First-principles data

* Sc6IrAs2 (scandium iridium arsenide) (P-62m), (10-10) face, 12.6 Å thick film: DFT-HSE06 (remark: doubtful: it includes the strain energy of another functional's geometry) surface energy 0.85 J/m²
* intermetallic In3SnBi(110) slab (C2/m), 8.3 Å thick film: DFT-PBEsol surface energy 0.45 J/m²
* potassium monophosphide (KP) (P212121), (100) face, 12.0 Å thick film: HISS (remark: doubtful: it includes the strain energy of another functional's geometry) surface energy 0.52 J/m²
* TiRh6Al5 (Cmmm), (010) surface, 19.0 Å film: DFT-HSE06 (remark: doubtful: it includes the strain energy of another functional's geometry) surface energy 1.83 J/m²
* FrOsF6 (francium osmium fluoride) (R-3), (11-20) face, 8.1 Å thick film: DFT-r2SCAN surface energy 0.10 J/m²
* B19 WIr (Pmma), (110) surface, 5.9 Å film: DFT-PBEsol surface energy 3.73 J/m²
* intermetallic CaYIr(110) slab (F-43m), 11.9 Å thick film: DFT-HSE06 (remark: doubtful: it includes the strain energy of another functional's geometry) surface energy 0.89 J/m²
* InHBr(001) slab (C2/m), 17.9 Å thick film: rev-vdW-DF2 surface energy 0.16 J/m²
* Na4UO5 (I4/m), (001) surface, 9.2 Å film: vdW-DF-cx (remark: doubtful: it includes the strain energy of another functional's geometry) surface energy 0.65 J/m²
* NaAg2Cl3 (sodium silver chloride) (I4/mmm), (100) face, 9.7 Å thick film: AM05 (remark: doubtful: it includes the strain energy of another functional's geometry) surface energy 0.35 J/m²
* K3BAs2 (C2/c), (110) surface, 12.6 Å film: DFT (LDA) (remark: doubtful: it includes the strain energy of another functional's geometry) surface energy 0.29 J/m²
* InAl3BAs5 (R3m), (11-20) surface, 3.9 Å film: DFT-r2SCAN surface energy 0.46 J/m²